Computed values

Pt2Se3 (platinum selenide) (space group No. 12); r2SCAN; density 9.69 g/cm³; energy above competing phases 144 meV/atom; cohesive energy 4.08 eV/atom; states at Fermi level 0.24 per eV per atom
Ti2VC3 (titanium vanadium carbide) (space group No. 164); r2SCAN; density 5.22 g/cm³; energy above competing phases 15 meV/atom; cohesive energy 6.98 eV/atom; states at Fermi level 0.35 per eV per atom